DFT results

When an O vacancy near the interface of amorphous La2O3 on amorphous SiO2 (2.4 Å into the amorphous La2O3 from interface 1, at a site bonded to 3 La) is calculated with r2SCAN (remark: one site in one model; the glass itself may hold the carrier; the same calculation in HSE06 missed its lab check), the (+1/0) charge transition level above the a-La₂O₃ VBM is 3.18 eV.

When the post-reaction complex of the ligand exchange MoF₆ + Ga(CH₃)₃ → Mo(CH₃)F₅ + Ga(CH₃)₂F in the gas phase (S = 0) is calculated with ωB97M-V//ωB97X-D3(BJ) (remark: not checked against measurements), the enthalpy change from the free reactants at 298 K is -124.4 kJ mol⁻¹.

When an S atom (bonded to 3 Mo at 2.36 to 2.37 Å; 0.7 Å from the defect's centre; 1.7 Å into the monolayer MoS2 from the interface) at an S vacancy (charge -1; spin moment 1 μB; 1.5 Å into the monolayer MoS2 from the interface) in a stack of monolayer MoS₂ capped with amorphous SiO₂ is calculated with PBEsol ΔSCF on HSE06+D3(BJ) geometries (remark: atoms' shifts narrowly missed their lab check; one small model of the interface; includes a wider rearrangement of the stack; atoms move off their sites), the initial-state part of the S 2p shift (relative to the mean line inside the monolayer MoS2 without the defect) is -0.51 eV and the final-state (screening) part of the S 2p shift (relative to the mean line inside the monolayer MoS2 without the defect) is 0.12 eV.

We ran RPBE on r2SCAN geometries on Ga diffusing by the vacancy mechanism in Ti₂AlN (space group P6₃/mmc) (substitutional on the Al site, paired with V_Al) (remark: the same calculation in r2SCAN missed its lab check; diffusion in real samples may be far faster) and found that its diffusion activation energy at the equilibrium vacancy concentration, bulk Al reference is 3.58 eV.

We ran r2SCAN+rVV10 on a neutral Ca atom on Al's site in bare (11-20) face of AlN (computational cell spanning 1.07 nm^2) (remark: includes a rearrangement of the surface) and found that its change in the cell's outward dipole (with Ca in the top atomic layer, from the slab with Ca in the fifth atomic layer) is 0.43 e Å, its change in the cell's outward dipole (with Ca in the second atomic layer, from the slab with Ca in the fifth atomic layer) is 0.17 e Å, its change in the cell's outward dipole (with Ca in the third atomic layer, from the slab with Ca in the fifth atomic layer) is 0.12 e Å and its change in the cell's outward dipole (with Ca in the fourth atomic layer, from the slab with Ca in the fifth atomic layer) is 0.34 e Å.

We ran LAK on r2SCAN geometries on a Ga atom (bonded to 4 O at 1.85 to 1.89 Å) (the lower in coupling of 2 such) in amorphous In-Ga oxide (In:Ga = 1:1) (defect-free, quenched sample 5) (remark: such values missed their lab check; a learned potential made the glass) and found that its ⁷¹Ga quadrupole coupling C_Q (eQV_zz/h) is -9.7 MHz.

When a surface O atom (bonded to Ta, and to Ta of the adsorbate; 1.0 Å below the adsorbate-free surface's top heavy atom) beside the adsorbed product of the step O-H* + TaCl5 → O-TaCl4* + HCl on amorphous Ta₂O₅ with a surface OH density of 4.7 nm⁻² (coverage 0.79 × 10¹⁴ cm⁻²) is calculated with PBEsol ΔSCF on r2SCAN+rVV10 geometries (remark: its lab check passed, but had no case like this; one small patch, and a learned potential made the glass; the surface is metastable, as it has a lower form; the product may have lower forms), the BE(O 1s) relative to E_vac of the surface prior to adsorption (single-line experimental calibration) is 535.99 eV and the O 1s binding energy shift relative to the substrate peak is 0.65 eV.

We ran harmonic transition-state theory on RPBE//rev-vdW-DF2 on the elementary step cyclo[CH(SiH)CHCHCHCH]* → cyclo[CH(Si)CHCHCHCH]* + H* on Si-terminated HfSi (210), axes b < c < a and found that its base-10 logarithm of the forward reaction rate constant in s⁻¹ at 200 °C is 6.7, its base-10 logarithm of the forward reaction rate constant in s⁻¹ at 300 °C is 7.9, its base-10 logarithm of the forward reaction rate constant in s⁻¹ at 400 °C is 8.7 and its log10(k_rev/s⁻¹) at 300 °C, per site at unit coverages is 11.1.

We ran PBEsol on Ru at the Cu(111)/α-Al₂O₃(0001) coincidence interface with O-terminated α-Al₂O₃ (one solute per 0.72 nm² of interface, lattice-matched at 13:4 surface cells with a 13.9° twist, mismatch strain of -4.2% and -4.2% taken up by Al₂O₃) (remark: the same calculation in r2SCAN missed its lab check; an idealized interface, with no sites tried inside the Al2O3; may depend strongly on the coverage; the conductor would break within itself first; the fracture surfaces are metastable; the bare oxygen-rich face may have a lower form) and found that its Rice-Wang change in work of separation per solute atom, solute on the Cu fracture surface (negative if embrittling) is 0.88 eV.

When the Hf-Ge pair (Hf_Al–Ge_Al) in sapphire (aluminum oxide) (charge -2, atom: Hf with 6 O at 1.98 to 2.21 Å, part of the defect) is calculated with PBEsol ΔSCF on r2SCAN geometries (remark: such values missed their lab check, which had only other elements; the frozen core may make Hf's shifts 10 to 20% too large; less sure, as charge may have moved towards the hole), the Hf 4f core-level binding energy shift relative to substitutional Hf on the Al site in charge state +1 is -2.72 eV.

When a C atom (in C9H17HfN2; bonded to 3 H and N; 2.5 Å above the adsorbate-free surface's top heavy atom; one of 2 alike) of reacted HfCp(NMe2)3 (split into C9H17HfN2 (on Al and N) and C2H6N (on Al)) on bare (10-10) face of AlN (coverage 0.59 × 10¹⁴ cm⁻²) is calculated with HSE06 ΔSCF on r2SCAN+rVV10 geometries (remark: not checked against measurements; other products may be lower), the carbon 1s binding energy relative to that of C bonded to 3 H and one N in cyclopentadienyl tris(dimethylamino)hafnium vapour is -0.08 eV.

When an O atom (bonded to 1 In and 2 Ga; 3.09 Å from the defect) at an O vacancy (charge 0; the missing O was bonded to 1 In, 1 Ga and 1 Zn; nearest metals Ga at 1.6 Å, Zn at 1.6 Å, In at 1.9 Å, Ga at 3.5 Å and Ga at 3.6 Å) in a-InGaZnO₄ cooled at a rate of 3 × 10¹² K/s is calculated with LAK on r2SCAN geometries (remark: such values missed their lab check; a learned potential made the glass), the C_Q (e²qQ/h) of ¹⁷O is 5.47 MHz.

When the band of the O-H stretch of weakly hydrogen-bonded OH bonded to two Hf (one mode per cell) at the reacting site before the step O-H* + O-HfCl3* → (O)2HfCl2* + HCl (earlier: HfCl4 binds at O-H and loses Cl as HCl; one surface proton had also moved) on hydroxylated m-HfO₂(001) (7.6 μ-OH per nm²) (slab model with a cell area of 1.1 nm²) is calculated with r2SCAN+rVV10 (remark: not checked against measurements), the integrated IR absorption intensity per cell, polarised along the surface normal is 39 km/mol.

When an O vacancy decorated with NH near the interface of amorphous ZrO₂ on amorphous Al₂O₃ (z = 0.1 Å into amorphous Al₂O₃, with z = 0 at interface 1) is calculated with r2SCAN (remark: one site in one model; the same calculation in HSE06 missed its lab check), the (+2/0) charge transition level above the a-ZrO₂ VBM is 0.83 eV.

We ran r2SCAN+rVV10 on the ligand transfer F* + SiCl(CH3)3 → Cl* + SiF(CH3)3, which hands Cl to a top Zr atom (originally bonded to 6 F) on (100) surface of β-ZrF₄ (in-plane supercell area: 1.54 nm2) (remark: not checked against measurements) and found that its energy of the deepest minimum found relative to the separated reactants is -1.35 eV and its reaction energy from the strongest-bound state located to the separated products is 1.21 eV.

When the aqueous cleavage of the Ge-H bond of Ge(GeH3)3-H (a cluster model of germanium) by HF with H3O⁺ (3 further explicit waters, etchant at 1 mol/L, its parts already together, direct path with no adduct) is calculated with r2SCAN-D4/SMD//B3LYP-D4 (remark: this method missed its lab check; ωB97M-V's barriers for Ge and SiGe are far above those from measured etch rates), the Gibbs free energy barrier at 25 °C (largest rise from the reactants or any preceding minimum) is 124.2 kJ mol⁻¹ and the log10 of the reaction rate per bond in 1/s from the Eyring equation at 25 °C with the preassociated etchant complex at 1 M is -9.0.